DFT results

We ran DFT-r2SCAN on a sheet of MoTe2 and found that its ionization potential is 5.07 eV.